{"formula": "Rb3Fe2S4", "sg": "Pnma", "xc": "r²SCAN+rVV10", "F_vib including zero-point energy at 50 K [meV atom⁻¹]": 30, "F_vib including zero-point energy at 100 K [meV atom⁻¹]": 24, "F_vib including zero-point energy at 200 K [meV atom⁻¹]": 2, "F_vib including zero-point energy at 298 K [meV atom⁻¹]": -31, "F_vib including zero-point energy at 600 K [meV atom⁻¹]": -175, "F_vib including zero-point energy at 1000 K [meV atom⁻¹]": -426}
{"formula": "AlLiP2S6", "sg": "C2/c, #15", "xc": "r²SCAN+rVV10", "F_vib including zero-point energy at 50 K [meV atom⁻¹]": 53, "F_vib including zero-point energy at 100 K [meV atom⁻¹]": 51, "F_vib including zero-point energy at 200 K [meV atom⁻¹]": 40, "F_vib including zero-point energy at 298 K [meV atom⁻¹]": 20, "F_vib including zero-point energy at 600 K [meV atom⁻¹]": -81, "F_vib including zero-point energy at 1000 K [meV atom⁻¹]": -271}
{"formula": "rock-salt BaSe", "sg": "Fm-3m, #225", "xc": "r²SCAN+rVV10", "F_vib including zero-point energy at 50 K [meV atom⁻¹]": 17, "F_vib including zero-point energy at 100 K [meV atom⁻¹]": 10, "F_vib including zero-point energy at 200 K [meV atom⁻¹]": -20, "F_vib including zero-point energy at 298 K [meV atom⁻¹]": -61, "F_vib including zero-point energy at 600 K [meV atom⁻¹]": -232, "F_vib including zero-point energy at 1000 K [meV atom⁻¹]": -520}
{"formula": "Re2GdBa3O9", "sg": "P6_3/mmc, #194", "xc": "DFT (r2SCAN)", "F_vib including zero-point energy at 50 K [meV atom⁻¹]": 49, "F_vib including zero-point energy at 100 K [meV atom⁻¹]": 46, "F_vib including zero-point energy at 200 K [meV atom⁻¹]": 31, "F_vib including zero-point energy at 298 K [meV atom⁻¹]": 7, "F_vib including zero-point energy at 600 K [meV atom⁻¹]": -105, "F_vib including zero-point energy at 1000 K [meV atom⁻¹]": -311}
{"formula": "Dy2O2CN2", "sg": "P-3m1, #164", "xc": "DFT (r2SCAN)", "F_vib including zero-point energy at 50 K [meV atom⁻¹]": 84, "F_vib including zero-point energy at 100 K [meV atom⁻¹]": 82, "F_vib including zero-point energy at 200 K [meV atom⁻¹]": 73, "F_vib including zero-point energy at 298 K [meV atom⁻¹]": 56, "F_vib including zero-point energy at 600 K [meV atom⁻¹]": -30, "F_vib including zero-point energy at 1000 K [meV atom⁻¹]": -196}
{"formula": "Fe3OF5", "sg": "C2/m, #12", "xc": "r²SCAN+U", "F_vib including zero-point energy at 50 K [meV atom⁻¹]": 53, "F_vib including zero-point energy at 100 K [meV atom⁻¹]": 51, "F_vib including zero-point energy at 200 K [meV atom⁻¹]": 40, "F_vib including zero-point energy at 298 K [meV atom⁻¹]": 21, "F_vib including zero-point energy at 600 K [meV atom⁻¹]": -77, "F_vib including zero-point energy at 1000 K [meV atom⁻¹]": -265}
{"formula": "Rb2Si4O9", "sg": "P6_3/m, #176", "xc": "DFT (r2SCAN)", "F_vib including zero-point energy at 50 K [meV atom⁻¹]": 90, "F_vib including zero-point energy at 100 K [meV atom⁻¹]": 89, "F_vib including zero-point energy at 200 K [meV atom⁻¹]": 81, "F_vib including zero-point energy at 298 K [meV atom⁻¹]": 66, "F_vib including zero-point energy at 600 K [meV atom⁻¹]": -8, "F_vib including zero-point energy at 1000 K [meV atom⁻¹]": -158}
{"formula": "SiS2O8", "sg": "C2/m, #12", "xc": "r²SCAN+rVV10", "F_vib including zero-point energy at 50 K [meV atom⁻¹]": 105, "F_vib including zero-point energy at 100 K [meV atom⁻¹]": 104, "F_vib including zero-point energy at 200 K [meV atom⁻¹]": 97, "F_vib including zero-point energy at 298 K [meV atom⁻¹]": 85, "F_vib including zero-point energy at 600 K [meV atom⁻¹]": 19, "F_vib including zero-point energy at 1000 K [meV atom⁻¹]": -117}